According to DFT-r2SCAN, AlGaSrS4 in P4/nbm, no. 125 (lattice parameters set to SrGaAlSe4 values) has a static dielectric constant of 11.2. According to M06-SX, RhPtScMg in F-43m, no. 216 has a density of states within about 0.2 eV of the Fermi level of 0.188 states/eV per atom and a mean Fermi velocity of 6.733 10⁵ m/s.